{"compound": "third transition state in the aqueous cleavage of the Si-H bond of SiHF2-H by HF2⁻", "system": "3 further explicit waters, etchant at 1 mol/L, associative path; at this point: Si-H breaks and H transfer", "method": "ωB97M-V/SMD//B3LYP-D4", "Wiberg bond index of the Si–H bond to the leaving group": 0.37, "partial charge on the central Si from IAO population analysis [e]": 1.66, "IAO partial charge of the leaving hydrogen atom [e]": -0.25}
{"compound": "first transition state in the aqueous oxidation of the Si-H bond of Si-H on the dimer of a nine-atom cage cut from Si(100) and capped with H (a cluster model of silicon) by H2O2", "system": "3 further explicit waters, etchant at 1 mol/L, multistep oxidation; at this point: Si-O forms and 2 H transfers", "method": "ωB97M-V/SMD//B3LYP-D4", "Wiberg bond index of the Si–H bond to the leaving group": 0.91, "partial charge on the central Si from IAO population analysis [e]": 0.25, "IAO partial charge of the leaving hydrogen atom [e]": -0.13, "Wiberg bond index (WBI) for the incipient Si–O bond": 0.22}
{"compound": "second transition state in the aqueous cleavage of the Si-H bond of Si-H at a corner of a ten-atom cage cut from silicon and capped with H, as on a (111) face (a cluster model of silicon) by HF2⁻", "system": "3 further explicit waters, etchant at 1 mol/L, associative path; at this point: Si-H breaks and H transfer", "method": "ωB97M-V/SMD//B3LYP-D4", "Wiberg bond index of the Si–H bond to the leaving group": 0.34, "partial charge on the central Si from IAO population analysis [e]": 0.54, "IAO partial charge of the leaving hydrogen atom [e]": -0.28}
{"compound": "second transition state in the aqueous cleavage of the Si-H bond of SiH(SiH3)2-H (a cluster model of silicon) by water (helped by NH3)", "system": "3 further explicit waters, etchant at 1 mol/L, associative path; at this point: Si-H breaks and H transfer", "method": "ωB97M-V/SMD//B3LYP-D4", "Wiberg bond index of the Si–H bond to the leaving group": 0.27, "partial charge on the central Si from IAO population analysis [e]": 0.57, "IAO partial charge of the leaving hydrogen atom [e]": -0.28}
{"compound": "second transition state in the aqueous cleavage of the Si-H bond of Si(OSiH3)3-H (a cluster model of silicon's native oxide) by NH2O⁻", "system": "3 further explicit waters, etchant at 1 mol/L, associative path; at this point: Si-O forms and H transfer", "method": "ωB97M-V/SMD//B3LYP-D4", "Wiberg bond index of the Si–H bond to the leaving group": 0.76, "partial charge on the central Si from IAO population analysis [e]": 1.55, "IAO partial charge of the leaving hydrogen atom [e]": -0.30, "Wiberg bond index (WBI) for the incipient Si–O bond": 0.40}
{"compound": "intermediate in the aqueous oxidation of the Si-H bond of Si(SiH3)3-H (a cluster model of silicon) by H2O2 with NH3", "system": "3 further explicit waters, etchant at 1 mol/L, its parts already together, multistep oxidation; at this point: adduct", "method": "ωB97M-V/SMD//B3LYP-D4", "Wiberg bond index of the Si–H bond to the leaving group": 0.74, "partial charge on the central Si from IAO population analysis [e]": 0.19, "IAO partial charge of the leaving hydrogen atom [e]": -0.26, "Wiberg bond order (WBO) of the new silicon–oxygen bond": 0.28}
{"compound": "the second transition state in the aqueous cleavage of the Si-H bond of Si(SiH3)(NH2)(OH)-H (a cluster model of silicon with nitrogen) by HF", "system": "3 further explicit waters, etchant at 1 mol/L, associative path; at this point: Si-H breaks and 3 H transfers", "method": "ωB97M-V/SMD//B3LYP-D4", "Wiberg bond index of the Si–H bond to the leaving group": 0.42, "partial charge on the central Si from IAO population analysis [e]": 1.42, "IAO partial charge of the leaving hydrogen atom [e]": -0.29}
{"compound": "the first transition state in the aqueous cleavage of the Si-H bond of Si(GeH3)3-H (a cluster model of SiGe) by OH⁻", "system": "3 further explicit waters, etchant at 1 mol/L, associative path; at this point: Si-O forms", "method": "ωB97M-V/SMD//B3LYP-D4", "Wiberg bond index of the Si–H bond to the leaving group": 0.94, "partial charge on the central Si from IAO population analysis [e]": 0.28, "IAO partial charge of the leaving hydrogen atom [e]": -0.12, "Wiberg bond index (WBI) for the incipient Si–O bond": 0.14}
{"compound": "the second transition state in the aqueous cleavage of the Si-H bond of Si(SiH3)3-H (a cluster model of silicon) by HF2⁻", "system": "3 further explicit waters, etchant at 1 mol/L, associative path; at this point: Si-H breaks and H transfer", "method": "ωB97M-V/SMD//B3LYP-D4", "Wiberg bond index of the Si–H bond to the leaving group": 0.26, "partial charge on the central Si from IAO population analysis [e]": 0.43, "IAO partial charge of the leaving hydrogen atom [e]": -0.27}
{"compound": "second transition state in the aqueous cleavage of the Si-H bond of Si(OSiH3)(SiH3)(OH)-H (a cluster model of silicon with oxygen) by water", "system": "3 further explicit waters, in pure water, associative path; at this point: Si-H breaks and H transfer", "method": "ωB97M-V/SMD//B3LYP-D4", "Wiberg bond index of the Si–H bond to the leaving group": 0.38, "partial charge on the central Si from IAO population analysis [e]": 1.40, "IAO partial charge of the leaving hydrogen atom [e]": -0.29}
{"compound": "first transition state in the aqueous cleavage of the Si-H bond of Si(BH3⁻)(SiH3)(OH)-H (a cluster model of silicon with boron) by HF", "system": "3 further explicit waters, etchant at 1 mol/L, associative path; at this point: Si-F forms and H transfer", "method": "ωB97M-V/SMD//B3LYP-D4", "Wiberg bond index of the Si–H bond to the leaving group": 0.80, "partial charge on the central Si from IAO population analysis [e]": 0.84, "IAO partial charge of the leaving hydrogen atom [e]": -0.28, "Wiberg bond index (WBI) for the incipient Si–F bond": 0.28}
{"compound": "aqueous SiH-H on an edge of a ten-atom cage cut from silicon and capped with H, as on a (100) face", "system": "before any attack on the bond shown by the dash", "method": "ωB97M-V/SMD//B3LYP-D4", "Wiberg bond index of the Si–H bond to the leaving group": 0.96, "partial charge on the central Si from IAO population analysis [e]": 0.24, "IAO partial charge of the leaving hydrogen atom [e]": -0.10, "HOMO energy [eV]": -9.508, "LUMO energy (may be a diffuse state) [eV]": 0.382}